Q: What does r2SCAN give for an erbium-for-boron substitution in monoclinic Al7BN8 (space group Cm) (an ordered alloy) (remark: may be far off, from a poor partition)?
A: The erbium Bader net charge at a total defect charge of 0 is 1.92 e.